Calculated properties

| Formula | Space group | Case | Theory | Remark | Result |
|---|---|---|---|---|---|
| PaPt2Sn | Fm-3m, #225 | - | r²SCAN | the magnetic order is undecided | magnetic moment 0.10 μB/atom |
| HfNF | P213, #198 | - | r²SCAN | - | computed minimum direct energy gap 3.43 eV |
| LaPt2Sn2 | P4/nmm, #129 | (100) surface | r²SCAN | - | E_surf 0.99 J m⁻² |
| AcTcGe | P4/nmm, #129 | (001) surface | r2SCAN+rVV10 | - | E_surf 0.51 J m⁻² |